Simulation summary

Ca2MgSe3 [Immm, No. 71]; vdW-DF3-opt1; hole eff. mass (directional harmonic avg.): 0.416 m₀
LaTaN2O [Pbcm]; GGA-PBEsol (remark: doubtful); hole eff. mass (directional harmonic avg.): 3.584 m₀
half-Heusler HfPtPb [F-43m, No. 216]; LDA; hole eff. mass (directional harmonic avg.): 0.248 m₀
Hg8N4I3Cl [P-3m1]; r²SCAN; hole eff. mass (directional harmonic avg.): 0.630 m₀
SrZnOTe [P63mc, No. 186]; GGA-PBEsol; hole eff. mass (directional harmonic avg.): 0.307 m₀; shear modulus (VRH average): 25.94 GPa; VRH Young's modulus: 66.67 GPa; C11: 101.2 GPa; C12: 46.68 GPa
InAlSe3 [Cc]; MGGAC (remark: doubtful); hole eff. mass (directional harmonic avg.): 1.004 m₀
Cu3NiV4O14 [P1, No. 1]; r²SCAN (remark: doubtful); hole eff. mass (directional harmonic avg.): 3.423 m₀
BeHg3S4 [Amm2, No. 38]; r²SCAN; hole eff. mass (directional harmonic avg.): 0.215 m₀
ScAsO4 (scandium arsenate) [Cmcm, No. 63]; r²SCAN (remark: doubtful); hole eff. mass (directional harmonic avg.): 2.717 m₀
CdHgZnS3 [P21, No. 4]; BEEF-vdW; hole eff. mass (directional harmonic avg.): 0.296 m₀
Ca2HgBr6 [C2/m, No. 12], two-dimensional crystal, 3-layer-thick film; LDA (remark: doubtful); hole eff. mass (directional harmonic avg.): 0.816 m₀
Mg2MnI6 [P-31m, No. 162]; rVV10 (remark: doubtful); hole eff. mass (directional harmonic avg.): 0.796 m₀
ordered Ba0.5Sr0.5CdCr2O8 [P-4m2, No. 115]; r²SCAN+rVV10 (remark: doubtful); hole eff. mass (directional harmonic avg.): 2.190 m₀
ordered In1.5Ga0.5ScP3 [C222, No. 21]; MS0; hole eff. mass (directional harmonic avg.): 0.585 m₀
ZnHg2Te3 [Cmc21, No. 36]; r²SCAN (remark: doubtful: the gap is so narrow that the bands may be inverted); hole eff. mass (directional harmonic avg.): 0.061 m₀
ordered Ga0.2Al0.8N [Immm, No. 71]; GAM (remark: doubtful); hole eff. mass (directional harmonic avg.): 0.697 m₀
CdCl2 (cadmium chloride) [R-3m, No. 166], two-dimensional crystal, 5-layer-thick film; LDA (remark: doubtful); hole eff. mass (directional harmonic avg.): 4.636 m₀
MgBe2Te3 [Cc, No. 9]; GGA-PBEsol; hole eff. mass (directional harmonic avg.): 0.359 m₀; shear modulus (VRH average): 25.22 GPa; VRH Young's modulus: 64.84 GPa; isotropic Poisson ratio (VRH): 0.285; speed of sound (longitudinal, polycrystalline): 4.255 km s⁻¹
SrPtH4 [Immm, No. 71]; r²SCAN; hole eff. mass (directional harmonic avg.): 0.488 m₀
In4Al2P3SbAs2 [R3, No. 146]; r²SCAN; hole eff. mass (directional harmonic avg.): 0.192 m₀; mixing energy relative to In4Al2P3As3 and In4Al2P3Sb3 in the R3 structure: 6.701 meV/atom
HfSn2SiO8 [Immm, No. 71]; r²SCAN; hole eff. mass (directional harmonic avg.): 1.646 m₀
CaMgHg2Zn3S7 [Cm, No. 8]; GGA-PBEsol; hole eff. mass (directional harmonic avg.): 0.490 m₀; mixing energy relative to Mg2Hg2Zn3S7 and Ca2Hg2Zn3S7 in the Cm structure: 4.052 meV/atom
Cu2ZnSiS3Te [Cm]; r²SCAN (remark: doubtful); hole eff. mass (directional harmonic avg.): 0.758 m₀
ordered As2S1.5Te1.5 [Cm, No. 8], two-dimensional crystal, layer count 1; r²SCAN+D3(BJ); hole eff. mass (directional harmonic avg.): 0.287 m₀
Ag2InAsSe4 [Aem2, No. 39]; r²SCAN (remark: doubtful); hole eff. mass (directional harmonic avg.): 1.330 m₀
Cs5CuSb2 [R-3m]; GGA-PBEsol; hole eff. mass (directional harmonic avg.): 0.754 m₀
beta-quartz germanium dioxide; GGA-PBEsol (remark: doubtful); hole eff. mass (directional harmonic avg.): 3.479 m₀
KAcSeTe [R3m]; GGA-PBEsol; hole eff. mass (directional harmonic avg.): 0.521 m₀; shear modulus (VRH average): 16.27 GPa; VRH Young's modulus: 40.84 GPa; C11: 57.02 GPa; C12: 17.83 GPa
CaZn2TeO6 [R3, No. 146]; TASK; hole eff. mass (directional harmonic avg.): 3.732 m₀
InGa2TeSe2 [Cm, No. 8]; r²SCAN+D3(BJ); hole eff. mass (directional harmonic avg.): 0.269 m₀
ordered In0.4Al0.6Sb [Imm2, No. 44]; SCAN+rVV10; hole eff. mass (directional harmonic avg.): 0.272 m₀
SiP (silicon phosphide) [R3m, No. 160], two-dimensional crystal, layer count 1; PBEsol+D3(BJ); hole eff. mass (directional harmonic avg.): 2.675 m₀